First-principles data

When an O vacancy in amorphous In2O3 (180-atom sample no. 5, Fermi level at the conduction band minimum, against ½O2) is calculated with HSE06 (relaxed in HSE06) (remark: a learned potential made the glass; not checked against measurements), the combined formation (lowest) and long-range migration energy, E_f + Eb, in the +2 charge state is 2.01 eV.
When Pt_Ru at the unstable stacking fault (USF) of the [001](110) slip system in ruthenium aluminide (RuAl) in Pm-3m is calculated with r2SCAN (remark: this method probably overstates the magnetism), the Bader charge of Pt at the site nearest the fault plane is -2.07 e, the nearest-neighbour distance of Pt at the site closest to the fault plane is 2.472 Å, the platinum Bader net charge away from the fault (bulk-like site) is -2.29 e and the dNN(Pt) far from the fault is 2.624 Å.
When AlCl3 on unpassivated, bare Pt(111) (not dissociated, surface concentration 0.94E14 cm-2) is calculated with r2SCAN+rVV10 (remark: this method missed its lab check), the E(adsorbate/surface) − E(surface) − ½E(Al2Cl6) is -1.40 eV.
When gaseous Ta(NtBu)(NEtMe)3 (name: (tert-butylimido)tris(ethylmethylamido)tantalum (TBTEMT)) is calculated with B2GP-PLYP-D3(BJ)//ωB97X-D3(BJ) (remark: not checked against measurements; the ion is at best metastable), the electron affinity (adiabatic) is -0.56 eV and the E(neutral) − E(anion) at the anion's equilibrium geometry is 0.34 eV.